First-principles data

Compound, System, Theory, Remark, Result
bare W(110), "tetrakis(dimethylamido)hafnium adsorbed on a full inhibitor layer of 2,2,6,6-tetramethyl-3,5-heptanedione (enol) (bound by Hthd → C11H19O2* + ½ H2; 1.3 per nm²), less one molecule per cell,, 1.48 nm² cell", transition-state theory on r2SCAN+rVV10, not checked against measurements; with estimated vibrations, Arrhenius activation energy of molecular desorption (250 °C) 3.42 eV; log10 of the prefactor of molecular desorption in s⁻¹ (250 °C) 23.7; log10 of the rate constant of molecular desorption in s⁻¹ (150 °C) -17.1; log10 of the rate constant of molecular desorption in s⁻¹ (250 °C) -9.3; log10 of the rate constant of molecular desorption in s⁻¹ (350 °C) -4.0
amorphous Si3N4 with 4.3×10¹⁴ cm⁻² NH2 and 4.3×10¹⁴ cm⁻² NH, "dimethylbis(methylcyclopentadienyl)hafnium adsorbed, 2.33 nm² surface unit cell", transition-state theory on HSE06-D3(BJ)//r2SCAN+rVV10, not checked against measurements; one patch of a glass that a learned potential made; the slab has a lower form, Arrhenius activation energy of molecular desorption (250 °C) 0.89 eV; log10 of the rate constant of molecular desorption in s⁻¹ (150 °C) 7.2; log10 of the rate constant of molecular desorption in s⁻¹ (250 °C) 9.2; log10 of the rate constant of molecular desorption in s⁻¹ (350 °C) 10.6; log10 of the rate constant of molecular desorption in s⁻¹ (450 °C) 11.6
pristine Mo(110), "butyltrihydroxysilane adsorbed, 1.12 nm² surface unit cell", transition-state theory on optB88-vdW//r2SCAN+rVV10, not checked against measurements, Arrhenius activation energy of molecular desorption (250 °C) 1.70 eV; log10 of the rate constant of molecular desorption in s⁻¹ (150 °C) 0.4; log10 of the rate constant of molecular desorption in s⁻¹ (250 °C) 4.3; log10 of the rate constant of molecular desorption in s⁻¹ (350 °C) 6.9; log10 of the rate constant of molecular desorption in s⁻¹ (450 °C) 8.8
pristine Ru(0001), "NH3 adsorbed, 1.01 nm² surface unit cell", transition-state theory on r2SCAN+rVV10, -, Arrhenius activation energy of molecular desorption (250 °C) 1.17 eV; log10 of the prefactor of molecular desorption in s⁻¹ (250 °C) 15.5; log10 of the rate constant of molecular desorption in s⁻¹ (150 °C) 1.5; log10 of the rate constant of molecular desorption in s⁻¹ (250 °C) 4.2; log10 of the rate constant of molecular desorption in s⁻¹ (350 °C) 6.0; log10 of the rate constant of molecular desorption in s⁻¹ (450 °C) 7.3
bare TiN(100), "RuO4 adsorbed on a full inhibitor layer of 1,3-dimethylimidazol-2-ylidene (bound by IMe → C5H7N2* + ½ H2; 3.4 per nm²), less one molecule per cell,, 1.78 nm² cell", transition-state theory on rev-vdW-DF2//r2SCAN+rVV10, not checked against measurements; its electronic state is in doubt; with estimated vibrations, Arrhenius activation energy of molecular desorption (250 °C) 6.15 eV; log10 of the rate constant of molecular desorption in s⁻¹ (150 °C) -55.5; log10 of the rate constant of molecular desorption in s⁻¹ (250 °C) -41.4; log10 of the rate constant of molecular desorption in s⁻¹ (350 °C) -31.9
non-crystalline Al2O3 with 7.2 surface OH groups per square nanometer, "isopropoxodimethylaluminium adsorbed, 1.11 nm² surface unit cell", transition-state theory on rev-vdW-DF2//r2SCAN+rVV10, not checked against measurements; includes a surface proton's move; one patch of a glass that a learned potential made; the slab has a lower form, Arrhenius activation energy of molecular desorption (250 °C) 2.15 eV; log10 of the rate constant of molecular desorption in s⁻¹ (150 °C) -4.4; log10 of the rate constant of molecular desorption in s⁻¹ (250 °C) 0.5; log10 of the rate constant of molecular desorption in s⁻¹ (350 °C) 3.8; log10 of the rate constant of molecular desorption in s⁻¹ (450 °C) 6.2
non-crystalline SiO2 with 4.1 surface OH groups per square nanometer, "(1-ethyl-1,4-cyclohexadiene)(ethylbenzene)ruthenium adsorbed on a full inhibitor layer of butylphosphonic acid (bound by BuPO3H2 + OH* → PC4H10O3* + H2O; 3.4 per nm²), 1.45 nm² surface unit cell", transition-state theory on r2SCAN+rVV10, not checked against measurements; one patch of a glass that a learned potential made; the slab has a lower form; with estimated vibrations, Arrhenius activation energy of molecular desorption (250 °C) 0.72 eV; log10 of the prefactor of molecular desorption in s⁻¹ (250 °C) 19.1; log10 of the rate constant of molecular desorption in s⁻¹ (150 °C) 10.4; log10 of the rate constant of molecular desorption in s⁻¹ (250 °C) 12.1
Cu2O(100) with 5.6 bridging OH/nm² (model of native copper oxide), "butylphosphonic acid adsorbed, 1.43 nm² surface unit cell", transition-state theory on HSE06-D3(BJ)//r2SCAN+rVV10, not checked against measurements, Arrhenius activation energy of molecular desorption (250 °C) 1.62 eV; log10 of the rate constant of molecular desorption in s⁻¹ (150 °C) 1.4; log10 of the rate constant of molecular desorption in s⁻¹ (250 °C) 5.1; log10 of the rate constant of molecular desorption in s⁻¹ (350 °C) 7.6; log10 of the rate constant of molecular desorption in s⁻¹ (450 °C) 9.4
amorphous HfO2 with 6.7 OH per nm², "imidazole adsorbed, 1.19 nm² cell", transition-state theory on r2SCAN+rVV10, not checked against measurements; one patch of a glass that a learned potential made, Arrhenius activation energy of molecular desorption (250 °C) 1.39 eV; log10 of the prefactor of molecular desorption in s⁻¹ (250 °C) 17.6; log10 of the rate constant of molecular desorption in s⁻¹ (150 °C) 1.0; log10 of the rate constant of molecular desorption in s⁻¹ (250 °C) 4.2; log10 of the rate constant of molecular desorption in s⁻¹ (350 °C) 6.3; log10 of the rate constant of molecular desorption in s⁻¹ (450 °C) 7.8
pristine Cu(111), "HfCl4 adsorbed on a full inhibitor layer of HCOOH (bound by HCOOH → CHO2* + ½ H2; 6.7 per nm²), less one molecule per cell,, 1.48 nm² surface unit cell", transition-state theory on rev-vdW-DF2//r2SCAN+rVV10, not checked against measurements; with estimated vibrations, Arrhenius activation energy of molecular desorption (250 °C) 1.79 eV; log10 of the rate constant of molecular desorption in s⁻¹ (150 °C) -4.5; log10 of the rate constant of molecular desorption in s⁻¹ (250 °C) -0.4; log10 of the rate constant of molecular desorption in s⁻¹ (350 °C) 2.4
pristine Co(0001), "MoO2Cl2 adsorbed on a full inhibitor layer of acetic acid (bound by AcOH → C2H3O2* + ½ H2; 6.8 per nm²), less one molecule per cell,, 1.47 nm² surface unit cell", transition-state theory on r2SCAN+rVV10, "not checked against measurements; the inhibitors move aside, over an unknown barrier; with estimated vibrations", Arrhenius activation energy of molecular desorption (400 °C) 1.55 eV; log10 of the prefactor of molecular desorption in s⁻¹ (400 °C) 17.2; log10 of the rate constant of molecular desorption in s⁻¹ (250 °C) 2.2; log10 of the rate constant of molecular desorption in s⁻¹ (400 °C) 5.6; log10 of the rate constant of molecular desorption in s⁻¹ (550 °C) 7.7
amorphous Ta2O5 with 4.7 OH per nm², "H2O adsorbed on a full inhibitor layer of acetylacetone (enol) (bound by Hacac + OH* → C5H7O2* + H2O; 3.1 per nm²), 1.27 nm² cell", transition-state theory on r2SCAN+rVV10, this method missed its lab check on layers' densities and losses; one patch of a glass that a learned potential made; the slab has a lower form, Arrhenius activation energy of molecular desorption (250 °C) 0.45 eV; log10 of the prefactor of molecular desorption in s⁻¹ (250 °C) 15.4; log10 of the rate constant of molecular desorption in s⁻¹ (150 °C) 10.0; log10 of the rate constant of molecular desorption in s⁻¹ (250 °C) 11.0; log10 of the rate constant of molecular desorption in s⁻¹ (350 °C) 11.7; log10 of the rate constant of molecular desorption in s⁻¹ (450 °C) 12.2